First-principles data

A Cl atom (bonded to Hf; 4.6 Å above the adsorbate-free surface's top heavy atom) of intact adsorbed HfCl4 on α-quartz SiO2(10-10) carrying 7.6 nm⁻² of vicinal silanols (at a coverage of 0.76/nm²) was studied in r²SCAN ΔSCF on r²SCAN+rVV10 geometries (remark: not checked against measurements), where its Cl 2p3/2 binding energy minus that of Cl bonded to Hf in gaseous HfCl4 equals -1.60 eV, its initial-state term of ΔE_B(Cl 2p3/2) relative to Cl attached to Hf in HfCl4 gas equals -0.90 eV and its final-state effect on the Cl 2p3/2 core-electron binding energy shift from Cl bonded to Hf in gaseous HfCl4 equals -0.70 eV.